First-principles data

Compound  Space group  System  Theory  Third- to second-order force ratio F3/F2 in percent at classical thermal displacements  % of heat-carrying phonon scattering from 4ph processes  Wave-like tunneling share of κL in percent
monoclinic LaTaO4 (lanthanum tantalate)  No. 15  calculated at 600 K  DFT-r2SCAN  20  14  26